{"compound": "Ga1 Pt2 Sr1 Zn1", "space_group": "I-4m2", "method": "r²SCAN+SOC", "D(E) averaged from about 0.2 eV below to about 0.2 eV above EF [states/eV per atom]": 0.422}